Relaxed structures from a DFT study of interstitial O near the interface of amorphous ZrO2 on amorphous Al2O3

They can include metastable forms and reference structures, such as a clean host or a free molecule. Learned potentials proposed many of the starting structures, and made any amorphous part.

A periodic cell (Al52O159Zr40, charge -1, net moment 1 μB), relaxed in r2SCAN:
251
Lattice="11 0 0 0 11 0 0 0 23.5601" pbc="T T T"
O 6.71 2.652 0.035
O 0.768 4.644 0.106
Zr 10.955 6.649 0.214
Zr 4.728 2.221 0.461
O 6.776 7.199 0.477
O 2.339 0.026 0.592
O 9.695 3.087 0.553
O 3.728 5.445 0.586
Zr 8.248 1.7 0.89
O 9.635 7.935 1.14
Zr 7.832 8.855 1.106
Zr 4.422 10.022 1.116
O 8.575 10.822 1.42
O 1.202 7.942 1.485
O 7.454 5.04 1.571
O 4.266 7.752 1.55
O 0.872 1.893 1.658
O 6.219 9.828 1.904
O 4.324 1.067 2.018
O 5.035 3.671 2.016
Zr 5.347 5.816 1.993
O 10.264 5.72 2.143
Zr 0.02 3.782 2.191
O 6.968 1.582 2.585
Zr 2.103 0.601 2.785
O 0.655 9.865 2.779
O 3.277 9.874 2.819
O 1.691 4.279 3.043
Zr 10.567 8.076 3.017
O 8.409 8.946 3.176
Zr 2.851 7.941 3.296
Zr 8.326 5.312 3.363
O 3.883 6.159 3.449
O 6.638 6.685 3.41
Zr 5.208 2.373 3.611
O 9.51 3.56 3.587
Zr 7.385 10.752 3.555
O 1.135 7.029 4.003
O 3.309 1.608 4.141
O 9.093 0.743 4.167
O 6.959 3.913 4.213
O 9.353 6.916 4.364
O 0.979 0.768 4.483
O 5.995 9.502 4.514
Zr 2.671 4.95 4.628
O 4.431 3.9 4.721
Zr 7.448 7.922 4.912
Zr 8.351 2.491 5.031
O 10.792 8.95 5.012
O 6.506 1.389 5.118
O 3.354 8.368 5.201
Zr 10.39 10.842 5.522
O 8.375 9.758 5.633
O 1.792 3.366 5.656
O 7.497 5.97 5.752
Zr 2.355 1.391 6.008
Zr 5.828 4.739 6.034
Zr 10.946 7.116 6
O 1.628 5.877 6.19
Zr 4.742 9.412 6.175
O 4.165 0.388 6.281
O 10.019 1.95 6.289
O 10.194 5.17 6.294
O 4.181 5.902 6.495
O 7.702 3.45 6.718
O 6.5 8.287 6.707
O 1.306 10.837 6.772
O 4.849 3.225 7.221
Zr 0.73 4.114 7.23
O 1.08 8.06 7.445
Zr 5.733 1.391 7.503
Zr 8.489 5.26 7.549
O 9.324 7.34 7.643
Zr 7.799 9.687 7.592
O 9.919 10.452 7.571
O 7.767 0.806 7.687
Zr 2.869 6.885 7.714
O 1.552 2.308 7.924
O 6.424 5.248 8.031
O 3.737 8.728 8.004
O 5.808 10.335 7.953
Zr 9.546 1.607 8.269
O 9.996 3.737 8.428
Zr 0.737 9.854 8.448
O 1.529 5.438 8.568
O 3.931 0.98 8.838
Zr 5.085 4.169 9.081
O 6.132 2.368 9.295
O 10.987 0.728 9.532
O 4.092 6.034 9.45
O 8.414 9.323 9.509
O 8.599 5.596 9.577
Zr 4.294 10.056 9.565
Zr 2.234 1.767 9.796
O 3.195 3.632 9.811
O 2.171 10.418 9.838
Zr 9.468 7.46 9.89
O 0.066 8.704 10.04
O 8.93 2.184 10.132
O 5.792 8.508 10.159
O 2.296 7.413 10.281
Zr 2.105 5.344 10.522
O 0.81 3.703 10.626
Zr 9.616 4.068 10.614
O 5.811 10.96 10.693
O 5.591 4.021 11.126
O 10.676 6.073 11.072
Zr 4.485 7.277 11.077
Zr 7.281 9.633 11.186
Zr 5.655 1.876 11.265
Zr 10.148 0.873 11.483
O 3.716 1.557 11.454
O 3.678 9.123 11.465
O 8.466 7.851 11.582
Zr 1.554 8.968 11.57
O 1.282 1.44 11.761
O 8.16 0.398 11.935
O 8.259 4.466 12.124
O 3.263 5.923 12.209
O 6.188 6.588 12.179
O 10.18 2.755 12.279
Al 6.548 4.863 12.271
O 10.91 10.108 12.276
Al 0.889 3.175 12.355
Al 2.74 1.226 12.923
Al 10.793 6.292 12.851
O 1.142 7.468 13.012
O 6.403 2.058 13.102
Al 7.576 7.354 13.107
O 6.999 9.104 13.148
O 0.713 4.799 13.175
O 2.085 10.458 13.352
O 2.232 2.912 13.521
Al 8.058 1.345 13.564
O 9.136 6.327 13.668
O 9.805 0.763 13.83
Al 2.759 6.593 13.809
O 4.192 0.639 13.889
O 6.678 4.737 14.022
Al 0.303 10.682 14.031
Al 8.442 4.577 14.131
O 3.526 8.193 14.132
Al 3.525 9.995 14.406
O 8.643 2.844 14.458
Al 5.567 1.386 14.702
O 4.393 5.93 14.666
O 7.094 0.397 14.761
Al 1.54 4.063 14.826
Al 6.882 9.637 14.838
O 6.8 7.369 14.9
O 0.855 1.201 15.038
Al 10.222 2.138 15.063
O 1.946 5.806 15.239
Al 4.911 7.589 15.183
Al 5.459 4.711 15.271
O 5.178 9.495 15.37
O 10.801 9.646 15.357
O 5.242 2.972 15.458
O 10.831 3.854 15.462
O 8.248 9.163 15.848
O 2.926 10.657 15.946
O 8.446 5.237 15.961
Al 8.238 7.306 16.084
Al 2.178 1.284 16.213
O 2.359 3.148 16.152
O 10.014 7.096 16.366
O 9.636 1.241 16.474
Al 9.311 10.445 16.511
Al 10.234 5.189 16.611
O 5.207 0.824 16.697
Al 0.071 8.493 16.669
O 4.4 7.486 16.866
O 5.909 4.967 17.019
Al 2.188 6.232 16.974
Al 4.342 10.292 17.08
Al 5.5 2.466 17.167
O 1.658 7.928 17.277
O 7.24 2.825 17.504
Al 7.65 4.637 17.5
O 0.667 5.54 17.578
Al 8.535 1.673 17.748
O 7.424 7.18 17.682
O 8.019 0.003 17.807
O 10.359 9.764 17.774
O 2.521 1.513 17.912
Al 2.596 3.355 17.937
O 3.173 5.207 18.012
Al 5.69 7.72 18.001
O 9.532 4.314 18.068
O 5.64 9.492 18.149
O 4.427 3.163 18.343
O 3.012 10.071 18.408
Al 4.87 4.986 18.554
Al 2.172 8.63 18.843
Al 7.028 10.199 18.975
O 1.189 3.571 19.098
O 9.199 2.027 19.317
O 7.589 5.044 19.279
Al 0.179 5.074 19.261
O 5.428 6.597 19.295
Al 2.694 0.568 19.449
Al 10.746 10.371 19.409
Al 8.01 6.882 19.451
O 9.752 6.664 19.623
O 0.84 0.696 19.683
O 0.603 8.849 19.655
O 7.753 8.78 19.723
Al 8.846 3.804 19.761
O 3.153 7.927 20.12
O 6.861 0.468 20.284
O 5.09 4.46 20.322
O 1.136 6.235 20.301
Al 0.936 2.363 20.39
O 2.705 2.104 20.488
O 4.087 10.973 20.458
Al 10.938 7.519 20.555
O 9.53 10.711 20.633
O 10.315 4.153 20.736
Al 8.425 1.24 20.754
Al 3.851 3.319 20.868
O 7.922 2.991 21.075
Al 5.739 5.99 21.053
Al 2.711 6.426 21.127
O 7.289 6.9 21.195
Al 3.805 9.296 21.179
Al 5.463 0.338 21.444
Al 7.176 8.635 21.4
O 2.07 9.914 21.412
O 5.629 9.402 21.46
O 2.818 4.613 21.586
O 5.087 2.323 21.718
O 4.388 6.736 21.896
Al 6.527 3.343 21.968
O 0.458 2.377 22.152
O 10.774 8.117 22.23
Al 9.512 10.485 22.404
O 8.545 0.968 22.535
O 6.412 4.979 22.482
Al 10.38 3.863 22.584
O 8.226 9.279 22.656
O 1.993 6.978 22.783
O 9.38 5.497 22.956
O 3.63 8.948 23.058
Zr 1.461 9.355 23.086
O 5.201 0.328 23.233
O 0.041 10.865 23.172
Al 2.518 4.439 23.321
Al 1.203 1.371 23.515
O 2.819 2.704 23.521
Al 7.671 5.749 23.466
Al 3.693 7.152 23.484

A periodic cell (Al52O159Zr40, charge +1, net moment 1 μB), relaxed in HSE06:
251
Lattice="11 0 0 0 11 0 0 0 23.5601" pbc="T T T"
O 0.711 4.458 0.179
Zr 0.008 6.498 0.189
Al 3.214 7.066 0.226
O 7.168 7.237 0.44
Zr 1.09 9.416 0.413
Zr 4.617 2.19 0.483
O 2.305 0.076 0.605
O 9.588 3.034 0.579
O 3.724 5.349 0.593
Zr 8.083 1.753 0.842
O 10.097 8.231 1.071
Zr 8.043 8.884 1.074
Zr 4.478 9.924 1.137
O 1.651 7.496 1.289
O 8.579 10.906 1.375
O 4.367 7.686 1.518
O 7.389 4.959 1.6
O 0.884 1.911 1.686
O 6.31 9.746 1.797
O 4.302 0.997 2.031
O 4.973 3.587 2.04
Zr 5.311 5.703 1.964
O 10.202 5.797 2.101
Zr 0.012 3.764 2.203
O 0.731 9.779 2.389
O 6.907 1.538 2.567
Zr 2.068 0.546 2.788
O 3.299 9.797 2.767
O 1.587 4.297 3.147
Zr 10.621 8.043 3.085
O 8.496 8.917 3.122
Zr 2.981 7.867 3.347
Zr 8.28 5.308 3.398
O 3.921 6.061 3.441
O 6.646 6.667 3.38
Zr 7.42 10.739 3.496
Zr 5.173 2.301 3.633
O 9.484 3.582 3.591
O 1.223 7.088 3.941
O 3.281 1.542 4.141
O 9.073 0.725 4.164
O 6.945 3.891 4.213
O 9.377 6.919 4.385
O 0.973 0.704 4.478
O 6.04 9.522 4.47
O 4.427 3.829 4.736
Zr 2.688 4.897 4.678
Zr 7.457 7.916 4.877
Zr 8.353 2.476 5.021
O 10.851 8.942 4.983
O 6.509 1.385 5.113
O 3.462 8.31 5.226
Zr 10.38 10.824 5.521
O 8.423 9.703 5.614
O 1.812 3.345 5.701
O 7.515 5.958 5.703
Zr 2.328 1.358 5.993
Zr 5.852 4.704 6.003
Zr 10.918 7.129 6.074
O 1.614 5.892 6.163
Zr 4.797 9.427 6.181
O 4.151 0.388 6.311
O 9.995 1.903 6.281
O 10.223 5.162 6.316
O 4.16 5.829 6.476
O 7.731 3.464 6.688
O 6.528 8.3 6.663
O 1.271 10.838 6.778
O 4.899 3.229 7.214
Zr 0.75 4.115 7.255
O 1.117 8.074 7.443
Zr 5.737 1.39 7.5
Zr 8.512 5.243 7.525
O 9.393 7.305 7.631
Zr 7.819 9.701 7.572
O 9.906 10.436 7.567
O 7.768 0.804 7.689
Zr 2.894 6.89 7.659
O 1.56 2.29 7.942
O 5.827 10.328 7.931
O 6.445 5.268 7.975
O 3.79 8.712 7.983
Zr 9.55 1.601 8.269
O 10.015 3.719 8.421
O 1.576 5.449 8.543
Zr 0.725 9.857 8.453
O 4.011 0.992 8.894
Zr 5.115 4.222 9.037
O 6.176 2.418 9.245
O 4.109 6.051 9.445
O 10.964 0.693 9.525
O 8.617 5.585 9.548
O 8.373 9.259 9.479
Zr 4.319 10.033 9.552
Zr 2.281 1.771 9.782
O 3.232 3.629 9.777
O 2.193 10.42 9.789
Zr 9.46 7.446 9.912
O 0.061 8.699 10.038
O 8.959 2.19 10.131
O 5.781 8.515 10.181
O 2.299 7.399 10.298
Zr 2.163 5.339 10.485
O 0.824 3.762 10.638
Zr 9.614 4.073 10.621
O 5.841 10.964 10.681
Zr 5.628 1.896 11.123
O 5.609 4.051 11.072
O 10.619 6.088 11.097
Zr 4.485 7.282 11.084
Zr 7.292 9.626 11.186
O 3.666 9.124 11.441
Zr 10.188 0.87 11.465
O 3.721 1.58 11.454
Zr 1.565 8.958 11.549
O 8.454 7.867 11.595
O 1.298 1.461 11.72
O 8.225 0.348 11.924
O 8.257 4.483 12.139
O 3.265 5.938 12.208
O 6.177 6.578 12.2
O 10.19 2.748 12.263
Al 0.889 3.198 12.349
Al 6.535 4.848 12.275
O 10.965 10.129 12.284
Al 2.73 1.241 12.902
O 6.471 2.116 12.941
Al 10.777 6.311 12.859
O 1.14 7.489 12.999
Al 7.555 7.366 13.115
O 0.692 4.818 13.199
O 6.963 9.116 13.157
O 2.119 10.494 13.407
Al 8.11 1.347 13.513
O 2.225 2.93 13.507
O 9.113 6.341 13.693
O 9.81 0.752 13.846
Al 2.754 6.641 13.79
O 4.216 0.693 13.873
O 6.63 4.656 14.04
Al 0.32 10.688 14.043
Al 8.416 4.578 14.122
O 3.558 8.227 14.148
Al 5.626 1.552 14.413
O 8.649 2.844 14.44
Al 3.573 10.045 14.454
O 7.024 0.476 14.714
O 4.389 5.909 14.675
Al 1.522 4.152 14.792
Al 6.852 9.703 14.83
O 6.775 7.351 14.911
O 0.852 1.237 15.013
Al 10.218 2.143 15.068
O 1.943 5.904 15.229
Al 4.91 7.574 15.189
Al 5.404 4.649 15.291
O 10.83 9.671 15.411
O 5.227 2.855 15.545
O 10.839 3.857 15.479
O 5.184 9.521 15.451
O 8.23 9.191 15.812
O 8.438 5.227 15.973
O 3.038 10.802 15.99
Al 2.217 1.413 16.085
O 2.441 3.272 16.071
Al 8.206 7.33 16.077
O 9.978 7.111 16.392
O 9.615 1.226 16.474
Al 9.33 10.425 16.511
Al 10.252 5.215 16.59
Al 0.065 8.479 16.702
O 4.301 7.401 16.859
Al 2.298 6.341 16.962
O 5.841 4.891 17.06
Al 4.335 10.355 17.212
Al 5.484 2.458 17.307
O 5.265 0.79 17.423
O 1.645 7.997 17.402
O 7.236 2.868 17.505
Al 7.63 4.668 17.488
O 0.736 5.574 17.496
Al 8.469 1.646 17.712
O 7.351 7.164 17.673
O 2.331 1.653 17.787
O 10.312 9.692 17.819
O 8.009 10.966 17.804
Al 2.487 3.486 17.868
O 3.191 5.223 18.02
Al 5.605 7.632 18.006
O 9.624 4.402 18.121
O 5.521 9.365 18.235
O 2.965 10.189 18.519
O 4.331 3.171 18.557
Al 4.867 4.977 18.614
Al 6.922 10.199 18.914
Al 2.137 8.722 18.962
O 1.193 3.647 19.101
Al 2.286 0.675 19.209
Al 0.142 5.133 19.16
O 7.626 5.099 19.236
O 9.051 2.05 19.291
O 5.294 6.564 19.353
Al 8.041 6.928 19.43
Al 10.576 10.407 19.411
O 0.555 0.847 19.567
O 9.782 6.777 19.681
O 7.724 8.817 19.693
Al 8.815 3.811 19.757
O 0.638 9.057 19.875
O 1.14 6.254 20.178
O 6.697 0.386 20.291
O 3.03 7.944 20.252
O 2.602 2.009 20.376
Al 0.747 2.5 20.384
O 5.316 4.376 20.425
Al 3.929 3.164 20.539
Al 0.028 7.566 20.624
O 9.397 10.793 20.622
Al 8.243 1.278 20.716
O 10.336 4.021 20.729
Al 2.69 6.266 21.041
O 3.824 10.491 21.016
O 7.816 3.036 21.052
Al 5.752 6.01 21.139
O 7.281 6.917 21.129
O 2.556 10.957 21.063
O 2.96 4.471 21.355
Al 7.303 8.639 21.404
Al 4.063 8.63 21.544
Al 5.419 0.256 21.572
O 5.011 2.138 21.558
O 5.706 9.323 21.664
Al 6.336 3.409 21.834
O 4.354 6.851 21.932
O 0.426 2.349 22.16
O 0.074 8.008 22.337
Al 9.477 10.645 22.379
O 8.39 1.014 22.5
Al 10.321 3.771 22.627
O 6.394 5.024 22.554
O 8.403 9.272 22.609
O 1.951 6.292 22.693
O 9.404 5.413 22.93
Al 2.477 4.486 23.133
O 3.17 8.832 23.132
O 0.03 10.906 23.115
O 5.15 0.293 23.311
O 2.767 2.712 23.439
Al 1.263 1.466 23.515
O 6.52 2.661 23.493
Al 7.728 5.649 23.524

A periodic cell (Al52O159Zr40, charge +1, net moment 1 μB), relaxed in HSE06:
251
Lattice="11 0 0 0 11 0 0 0 23.5601" pbc="T T T"
O 0.71 4.458 0.179
Zr 0.007 6.498 0.189
Al 3.213 7.066 0.226
O 7.168 7.236 0.441
Zr 1.089 9.416 0.413
Zr 4.616 2.192 0.484
O 2.304 0.075 0.606
O 9.587 3.034 0.579
O 3.723 5.349 0.593
Zr 8.083 1.753 0.842
O 10.097 8.231 1.071
Zr 8.043 8.883 1.074
Zr 4.477 9.925 1.136
O 1.652 7.496 1.289
O 8.578 10.907 1.375
O 4.367 7.687 1.518
O 7.389 4.958 1.6
O 0.883 1.911 1.687
O 6.31 9.746 1.796
O 4.301 0.998 2.031
O 4.973 3.588 2.041
Zr 5.311 5.704 1.965
O 10.202 5.797 2.102
Zr 0.011 3.764 2.203
O 0.732 9.778 2.389
O 6.906 1.539 2.569
Zr 2.068 0.546 2.789
O 3.299 9.798 2.767
O 1.587 4.296 3.148
Zr 10.621 8.043 3.086
O 8.495 8.917 3.123
Zr 2.98 7.867 3.346
Zr 8.28 5.308 3.399
O 3.92 6.062 3.441
O 6.645 6.667 3.381
Zr 7.419 10.738 3.493
Zr 5.171 2.301 3.635
O 9.483 3.581 3.591
O 1.224 7.086 3.94
O 3.28 1.542 4.142
O 9.07 0.723 4.168
O 6.945 3.892 4.214
O 9.377 6.919 4.386
O 0.972 0.704 4.479
O 6.041 9.524 4.472
O 4.426 3.831 4.736
Zr 2.686 4.899 4.677
Zr 7.458 7.916 4.878
Zr 8.352 2.477 5.023
O 10.853 8.941 4.983
O 6.505 1.39 5.118
O 3.462 8.311 5.226
Zr 10.381 10.823 5.523
O 8.426 9.697 5.618
O 1.812 3.346 5.702
O 7.515 5.959 5.705
Zr 2.327 1.358 5.993
Zr 5.851 4.705 6.004
Zr 10.917 7.129 6.075
O 1.613 5.892 6.164
Zr 4.796 9.427 6.182
O 4.149 0.388 6.312
O 9.996 1.904 6.282
O 10.223 5.162 6.316
O 4.159 5.83 6.476
O 7.73 3.464 6.689
O 6.526 8.3 6.664
O 1.27 10.838 6.779
O 4.898 3.23 7.214
Zr 0.749 4.115 7.256
O 1.116 8.074 7.444
Zr 5.737 1.391 7.497
Zr 8.512 5.243 7.527
O 9.393 7.304 7.633
Zr 7.818 9.701 7.573
O 9.906 10.436 7.568
O 7.768 0.804 7.688
Zr 2.893 6.89 7.66
O 1.558 2.291 7.942
O 5.826 10.33 7.931
O 6.445 5.268 7.975
O 3.789 8.713 7.983
Zr 9.55 1.601 8.269
O 10.015 3.719 8.422
O 1.575 5.449 8.544
Zr 0.725 9.857 8.454
O 4.01 0.993 8.894
Zr 5.114 4.221 9.037
O 6.176 2.417 9.245
O 4.108 6.051 9.445
O 10.964 0.693 9.525
O 8.616 5.585 9.549
O 8.373 9.26 9.479
Zr 4.319 10.034 9.552
Zr 2.28 1.771 9.782
O 3.232 3.63 9.777
O 2.193 10.42 9.79
Zr 9.46 7.446 9.913
O 0.061 8.699 10.039
O 8.958 2.19 10.131
O 5.781 8.515 10.181
O 2.299 7.399 10.298
Zr 2.164 5.339 10.485
O 0.824 3.763 10.638
Zr 9.613 4.073 10.622
O 5.841 10.964 10.681
Zr 5.628 1.896 11.123
O 5.608 4.051 11.072
O 10.618 6.088 11.098
Zr 4.485 7.282 11.083
Zr 7.291 9.627 11.186
O 3.666 9.124 11.441
Zr 10.188 0.87 11.466
O 3.721 1.58 11.454
Zr 1.565 8.958 11.549
O 8.454 7.867 11.595
O 1.298 1.461 11.721
O 8.225 0.348 11.924
O 8.256 4.483 12.14
O 3.265 5.939 12.208
O 6.176 6.578 12.2
O 10.189 2.748 12.263
Al 0.889 3.198 12.349
Al 6.535 4.848 12.275
O 10.965 10.129 12.284
Al 2.73 1.242 12.902
O 6.471 2.116 12.941
Al 10.776 6.312 12.86
O 1.14 7.489 12.999
Al 7.554 7.366 13.115
O 0.691 4.818 13.2
O 6.962 9.116 13.157
O 2.118 10.494 13.407
Al 8.11 1.347 13.513
O 2.225 2.93 13.507
O 9.112 6.341 13.694
O 9.81 0.752 13.847
Al 2.754 6.641 13.79
O 4.216 0.694 13.873
O 6.629 4.656 14.041
Al 0.32 10.688 14.043
Al 8.415 4.578 14.122
O 3.558 8.227 14.148
Al 5.626 1.552 14.412
O 8.649 2.844 14.441
Al 3.573 10.045 14.454
O 7.024 0.476 14.714
O 4.389 5.909 14.675
Al 1.522 4.152 14.792
Al 6.851 9.703 14.83
O 6.775 7.351 14.911
O 0.852 1.237 15.012
Al 10.217 2.144 15.068
O 1.943 5.904 15.229
Al 4.91 7.574 15.188
Al 5.403 4.649 15.292
O 10.83 9.671 15.412
O 5.226 2.855 15.546
O 10.839 3.857 15.479
O 5.183 9.521 15.451
O 8.23 9.192 15.812
O 8.438 5.227 15.973
O 3.038 10.803 15.99
Al 2.216 1.413 16.085
O 2.441 3.272 16.072
Al 8.205 7.33 16.077
O 9.978 7.112 16.392
O 9.615 1.227 16.474
Al 9.33 10.426 16.512
Al 10.252 5.215 16.591
Al 0.065 8.479 16.703
O 4.3 7.401 16.858
Al 2.299 6.341 16.962
O 5.84 4.892 17.06
Al 4.334 10.355 17.212
Al 5.484 2.458 17.308
O 5.265 0.789 17.425
O 1.645 7.997 17.402
O 7.236 2.868 17.505
Al 7.629 4.668 17.488
O 0.736 5.574 17.495
Al 8.469 1.647 17.712
O 7.35 7.164 17.673
O 2.33 1.654 17.787
O 10.311 9.692 17.819
O 8.008 10.966 17.803
Al 2.486 3.486 17.868
O 3.191 5.224 18.02
Al 5.604 7.632 18.006
O 9.624 4.403 18.122
O 5.52 9.365 18.235
O 2.964 10.19 18.519
O 4.331 3.171 18.557
Al 4.867 4.977 18.615
Al 6.92 10.201 18.913
Al 2.136 8.722 18.963
O 1.193 3.647 19.101
Al 2.285 0.676 19.209
Al 0.142 5.134 19.159
O 7.626 5.099 19.236
O 9.051 2.05 19.291
O 5.294 6.565 19.353
Al 8.04 6.929 19.43
Al 10.576 10.407 19.412
O 0.554 0.847 19.568
O 9.782 6.778 19.68
O 7.722 8.818 19.692
Al 8.815 3.812 19.757
O 0.638 9.058 19.876
O 1.139 6.254 20.178
O 6.697 0.387 20.291
O 3.029 7.944 20.252
O 2.602 2.009 20.376
Al 0.747 2.501 20.385
O 5.316 4.376 20.425
Al 3.929 3.164 20.539
Al 0.028 7.566 20.625
O 9.396 10.793 20.622
Al 8.242 1.279 20.716
O 10.336 4.021 20.73
Al 2.69 6.266 21.041
O 3.823 10.491 21.017
O 7.815 3.037 21.052
Al 5.752 6.01 21.139
O 7.281 6.918 21.129
O 2.556 10.958 21.063
O 2.959 4.471 21.355
Al 7.302 8.64 21.403
Al 4.063 8.63 21.544
Al 5.419 0.257 21.573
O 5.011 2.139 21.559
O 5.706 9.323 21.666
Al 6.335 3.41 21.834
O 4.353 6.852 21.932
O 0.426 2.348 22.161
O 0.073 8.008 22.337
Al 9.476 10.645 22.379
O 8.39 1.014 22.501
Al 10.32 3.771 22.627
O 6.394 5.024 22.554
O 8.403 9.272 22.609
O 1.951 6.292 22.693
O 9.404 5.414 22.93
Al 2.477 4.486 23.133
O 3.169 8.833 23.132
O 0.029 10.906 23.116
O 5.149 0.294 23.312
O 2.766 2.713 23.439
Al 1.263 1.466 23.516
O 6.52 2.662 23.493
Al 7.728 5.649 23.525
